Computed values

compound	symmetry	method	computed bandgap [eV]
BaSr2PbO	P4/mmm, tetragonal	DFT-r2SCAN	0.0